CaBaHf2O6 (space group P4/mmm)
functional: PBE0
calculated band gap: 5.9 eV

ZrOs2 (space group P63/mmc), at 1.5 GPa
functional: PBE
density of states within about 0.4 eV of the Fermi level: 0.914 states/eV per atom

Ga2Ni9Nb (space group No. 123), biaxially strained by -1% in the (001) plane
functional: PET-OMat-S (machine-learned potential)
volume: 12 Å³ per atom

Ni3PtCo2Fe2 (space group No. 25), uniaxially strained by -2.4% along [100], zero transverse strain
functional: EAM (force field)
energy relative to the unstrained cell: 4.433 meV/atom
uniaxial stress, positive in tension: -5.242 GPa

wurtzite ZnSe (space group P63mc), +1.6% uniaxial strain along [0001]
functional: MACE-MPA-0 (machine-learned potential)
energy relative to the unstrained cell: 1.785 meV/atom
uniaxial stress, positive in tension: 1.496 GPa

Nb8CN7 (space group No. 164), strained +3% in shear between [1-100] and [0001]
functional: PBE
mean distance to the nearest neighbour: 2.188 Å
shortest distance from Nb to its first shell of neighbours: 2.180 Å
longest distance from Nb to its first shell of neighbours: 2.256 Å

MoV2TaSe6 (space group No. 146), biaxially strained by +0.75% in the (0001) plane
functional: PBE
remark: doubtful: the average over energy may be far from the value at the Fermi level itself, and can even change the other way
spin polarisation near the Fermi level: 17.25 %

SrBaZr2O6 (space group P4/mmm), +1.5% uniaxial strain along [100], other dimensions held
functional: PBEsol
calculated band gap: 3.2 eV

Ni2PtIrSi4 (space group No. 6)
functional: PBE
density of states within about 0.2 eV of the Fermi level: 0.280 states/eV per atom

ordered Ta0.5Nb0.5Si0.5Ge0.5 (space group No. 25), at a pressure of 1.5 GPa
functional: LDA
density of states within about 0.2 eV of the Fermi level: 0.379 states/eV per atom

Ag2PdSn (space group Pmmn), on the lattice of Ag2NiSn
functional: PBEsol
density of states within about 0.2 eV of the Fermi level: 0.328 states/eV per atom

ZrRuP (zirconium ruthenium phosphide) (space group No. 62), uniaxially strained by +1% along [001], zero transverse strain
functional: PBEsol
density of states within about 0.4 eV of the Fermi level: 0.562 states/eV per atom
energy relative to the unstrained cell: 1.852 meV/atom
uniaxial stress, positive in tension: 3.776 GPa

MgZnO2 (space group P3m1), -1.5% uniaxial strain along [1-100], other dimensions held
functional: RPBE
energy relative to the unstrained cell: 1.726 meV/atom
uniaxial stress, positive in tension: -2.723 GPa

Al2LuYO6 (space group No. 164)
functional: MACE-MPA-0 (machine-learned potential)
bulk modulus: 172 GPa

In6Se5S (space group No. 8)
functional: HSE06@PBE
calculated smallest direct gap: 0.972 eV

In2Sc3Y2N7 (space group No. 160), +1% (0001) biaxial strain, out-of-plane dimension fixed
functional: PET-OMat-S+D3(BJ) (machine-learned potential)
energy relative to the unstrained cell: 3.497 meV/atom
mean in-plane stress, positive in tension: 4.386 GPa

Sn3CdO4 (space group No. 221)
functional: revPBE
volume: 16 Å³ per atom

WSSe, 2D form, +3% in-plane uniaxial strain perpendicular to the shortest lattice vector
functional: LDA
hole mass (harmonic mean over directions): 0.418 m_e

AgInO (space group No. 67)
functional: PBEsol
remark: doubtful
volume: 18 Å³ per atom

ordered Hf0.5Zr0.5SiO4 (space group No. 119), biaxially strained by +1.5% in the (001) plane
functional: LDA
energy relative to the unstrained cell: 6.020 meV/atom
mean in-plane stress, positive in tension: 5.910 GPa

β-lithium aluminide, +1% axial strain in the [001] direction
functional: PBE+D3(BJ)
density of states within about 0.2 eV of the Fermi level: 0.155 states/eV per atom
mean Fermi velocity: 5.772 10⁵ m/s
energy relative to the unstrained cell: 0.187 meV/atom
uniaxial stress, positive in tension: 0.443 GPa

NbSTe (space group P-6m2), +3.6% shear strain between [1-100] and [0001]
functional: LDA
density of states within about 0.2 eV of the Fermi level: 1.121 states/eV per atom

GaBP2 (space group P3m1), -1% biaxial strain in the (0001) plane
functional: HSE06@PBE
calculated smallest direct gap: 1.964 eV

MoReS4 (space group Pm), +1% uniaxial strain along [100], other dimensions held
functional: r²SCAN+D3(BJ)
density of states within about 0.2 eV of the Fermi level: 0.510 states/eV per atom
energy relative to the unstrained cell: 0.863 meV/atom
uniaxial stress, positive in tension: 1.543 GPa